tetragonal VNiRuGa (No. 119) by r²SCAN => reflectance at 450 nm 60 %, reflectance at 550 nm 62 %, reflectance at 633 nm 60 %, reflectance at 650 nm 59 %
tetragonal Ta2RhPt (No. 139) by r²SCAN => reflectance at 450 nm 55 %, reflectance at 550 nm 60 %, reflectance at 633 nm 57 %, reflectance at 650 nm 57 %
Zr2Rh5AlB2 (P4/mbm) by r²SCAN => reflectance at 450 nm 43 %, reflectance at 550 nm 50 %, reflectance at 633 nm 53 %, reflectance at 650 nm 53 %
tetragonal TaNb4Ga3 (No. 140) by r²SCAN => reflectance at 450 nm 54 %, reflectance at 550 nm 53 %, reflectance at 633 nm 53 %, reflectance at 650 nm 53 %
orthorhombic Y3Cu4Ge4 (No. 71) by r²SCAN => reflectance at 450 nm 47 %, reflectance at 550 nm 44 %, reflectance at 633 nm 48 %, reflectance at 650 nm 48 %
tetragonal Ca2MgAu4Sn3 (No. 115) by r²SCAN => reflectance at 450 nm 52 %, reflectance at 550 nm 49 %, reflectance at 633 nm 55 %, reflectance at 650 nm 54 %
monoclinic Mg3In2Sn3 (No. 5) by r²SCAN => reflectance at 450 nm 81 %, reflectance at 550 nm 80 %, reflectance at 633 nm 81 %, reflectance at 650 nm 81 %
Ca2HfZrP4 (P2/m) by r²SCAN => reflectance at 450 nm 28 %, reflectance at 550 nm 46 %, reflectance at 633 nm 45 %, reflectance at 650 nm 45 %
Mg2NiAu4 (I4/mmm) by r²SCAN => reflectance at 450 nm 69 %, reflectance at 550 nm 70 %, reflectance at 633 nm 66 %, reflectance at 650 nm 66 %
VFeCoGe (F-43m) by r²SCAN => reflectance at 450 nm 61 %, reflectance at 550 nm 64 %, reflectance at 633 nm 64 %, reflectance at 650 nm 63 %
tetragonal Ba2Ga3Al5 (No. 115) by r²SCAN => reflectance at 450 nm 65 %, reflectance at 550 nm 61 %, reflectance at 633 nm 59 %, reflectance at 650 nm 58 %
Hf2Co2Ga (Immm) by r²SCAN => reflectance at 450 nm 49 %, reflectance at 550 nm 51 %, reflectance at 633 nm 56 %, reflectance at 650 nm 57 %
hexagonal Zr4BiSbP2 (No. 187) by r²SCAN => reflectance at 450 nm 45 %, reflectance at 550 nm 48 %, reflectance at 633 nm 46 %, reflectance at 650 nm 46 %
orthorhombic NiPtCuSn (No. 47) by r²SCAN => reflectance at 450 nm 53 %, reflectance at 550 nm 56 %, reflectance at 633 nm 59 %, reflectance at 650 nm 58 %
A15 Ti3Pd by r²SCAN => reflectance at 450 nm 46 %, reflectance at 550 nm 63 %, reflectance at 633 nm 67 %, reflectance at 650 nm 67 %
CaZn12 (I4/mmm) by r²SCAN => reflectance at 450 nm 75 %, reflectance at 550 nm 74 %, reflectance at 633 nm 72 %, reflectance at 650 nm 72 %
Ruddlesden–Popper Sr2LaMn2O7 by r²SCAN+U => reflectance at 450 nm 12 %, reflectance at 550 nm 13 %, reflectance at 633 nm 14 %, reflectance at 650 nm 14 %
orthorhombic AgZnGa2 (No. 53) by r²SCAN => reflectance at 450 nm 78 %, reflectance at 550 nm 80 %, reflectance at 633 nm 81 %, reflectance at 650 nm 81 %
tetragonal Ca4Ni3Bi8 (No. 115) by r²SCAN+rVV10 => reflectance at 450 nm 46 %, reflectance at 550 nm 56 %, reflectance at 633 nm 67 %, reflectance at 650 nm 67 %
hexagonal Mo2P3 (No. 187) by r²SCAN => reflectance at 450 nm 44 %, reflectance at 550 nm 41 %, reflectance at 633 nm 45 %, reflectance at 650 nm 46 %
orthorhombic Zr4GaN2 (No. 63) by r²SCAN => reflectance at 450 nm 47 %, reflectance at 550 nm 48 %, reflectance at 633 nm 50 %, reflectance at 650 nm 50 %
rhombohedral Ti4WC4N (No. 166) by r²SCAN => reflectance at 450 nm 39 %, reflectance at 550 nm 34 %, reflectance at 633 nm 35 %, reflectance at 650 nm 36 %
tetragonal LaPt2Al2 (No. 139) by r²SCAN => reflectance at 450 nm 38 %, reflectance at 550 nm 58 %, reflectance at 633 nm 70 %, reflectance at 650 nm 71 %
Sc2Pt4InAl (P-3m1) by r²SCAN => reflectance at 450 nm 47 %, reflectance at 550 nm 42 %, reflectance at 633 nm 49 %, reflectance at 650 nm 51 %
cubic SmMn7O12 (No. 204) by r²SCAN+U => reflectance at 450 nm 12 %, reflectance at 550 nm 11 %, reflectance at 633 nm 7 %, reflectance at 650 nm 11 %
cubic Na15Sn4 (No. 220) by r²SCAN => reflectance at 450 nm 46 %, reflectance at 550 nm 52 %, reflectance at 633 nm 49 %, reflectance at 650 nm 49 %
tetragonal Ag15Al4Sn (No. 123) by r²SCAN => reflectance at 450 nm 60 %, reflectance at 550 nm 78 %, reflectance at 633 nm 81 %, reflectance at 650 nm 80 %
tetragonal Mg2Rh5B2Sb (No. 127) by r²SCAN => reflectance at 450 nm 48 %, reflectance at 550 nm 49 %, reflectance at 633 nm 50 %, reflectance at 650 nm 49 %
trigonal Ba3Bi2MgO9 (No. 164) by r²SCAN => reflectance at 450 nm 14 %, reflectance at 550 nm 15 %, reflectance at 633 nm 16 %, reflectance at 650 nm 16 %
tetragonal CaPtGaAl2 (No. 107) by r²SCAN => reflectance at 450 nm 55 %, reflectance at 550 nm 63 %, reflectance at 633 nm 66 %, reflectance at 650 nm 65 %
Zr5Co2Au2 (Cmce) by r²SCAN => reflectance at 450 nm 56 %, reflectance at 550 nm 55 %, reflectance at 633 nm 57 %, reflectance at 650 nm 58 %
FeNi2Au (I4/mmm) by r²SCAN => reflectance at 450 nm 65 %, reflectance at 550 nm 67 %, reflectance at 633 nm 68 %, reflectance at 650 nm 68 %